Calculated properties

Q: What does r2SCAN meta-GGA give for Ta3TiLiN5 (C2/m)?
A: The volume is 10.1 Å³/atom.

As measured, Ni3Si2 (Cmc21) has a density of 6.72 g/cm³ (X-ray).
Task: estimate the r2SCAN meta-GGA result for Ni3Si2 (R-3m).
Answer: density 6.44 g/cm³, energy above competing phases 47 meV/atom, cohesive energy 5.12 eV/atom and states at Fermi level 0.56 per eV per atom

Q: What does HSE06 with spin-orbit coupling where it matters, at 300 K give for Be2CdMgTe4 (Pc) (carriers: holes)?
A: The density-of-states mass of the holes in HSE06 is 0.52 mₑ.

Task: estimate the r2SCAN meta-GGA result for Nb2SiC (P63/mmc).
Answer: volume 13.9 Å³/atom

Q: What does r2SCAN meta-GGA give for PbZn8Ir2Ni8Te2 (I4/mmm)?
A: The net moment is 0.00 μB/atom.

Task: estimate the r2SCAN meta-GGA result for Zr3HfN (Pmn21).
Answer: bulk modulus 126 GPa

Q: What does r2SCAN meta-GGA give for BeSiO3 (Cc)?
A: The shear modulus is 75 GPa and the Young's modulus is 180 GPa.

Task: estimate the r2SCAN+U result for SrCa3Mn8O16 (P1).
Answer: volume 11.0 Å³/atom

Q: What does G0W0 from r2SCAN give for Sr3Ge2Sb4 (P21/c) (start: r²SCAN)?
A: The least direct gap by G0W0 from r2SCAN is 1.10 eV and the excess of the least direct gap over the band gap by G0W0 from r2SCAN is 0.04 eV.

Q: What does the study of adsorption in HSE06+D4 (starting from r2SCAN's structures) give for the (100) surface of Zr3In (Pm-3n)?
A: The adsorption energy of H by HSE06+D4 is -1.18 eV.

Task: estimate the r2SCAN meta-GGA result for InAuHf (F-43m).
Answer: density 12.30 g/cm³, energy above competing phases -56 meV/atom and cohesive energy 4.59 eV/atom

Task: estimate the r2SCAN meta-GGA result for the (001) surface of FeNiSi4 (P4/mmm).
Answer: adsorption energy of H by r2SCAN -0.05 eV, adsorption energy of S by r2SCAN -0.88 eV and adsorption energy of H less that of S by r2SCAN 0.83 eV